compound; symmetry; system; functional; harmonic average of the effective mass of holes over crystal directions [m_e]; strain energy [meV atom⁻¹]; stress in shear [GPa]
tetragonal ZnHgMg₂S₄; No. 121; +1.5% [100]/[001] shear strain; r²SCAN; 0.498; 0.510; 0.484